Calculated properties

At the r2SCAN+rVV10//rev-vdW-DF2 level, the reaction Al(acac)(CH3)2* → Al(acac)(CH3)* + CH3* on Ru(10-11) (acac: acetylacetonate) (remark: the same calculation in rev-vdW-DF2 missed its lab check) shows an E_a from the adsorbed reactant of 0.11 eV and a saddle-point energy with respect to the gaseous reactant of -3.49 eV.